Within r²SCAN, W3MoO12 [I4mm] (at 3 GPa) (remark: doubtful) is found to have a mean electron effective mass of 0.27 m_e.